DFT results

[rev-vdW-DF2] bare rutile SnO2(110), ordered monolayer of the phosphonic acid C6H2F5O3P (R-PO(OH)2 → RPO3H* + H*, R = pentafluorophenyl, H* on a surface anion), 2.33 molecules per nm², 1 per cell (remark: this kind of calculation missed its lab check; sensitive to the slab's thickness; such tilts were far too large; protons moved, so the layer isn't quite the equation's product): chain tilt angle from the surface normal = 40 degrees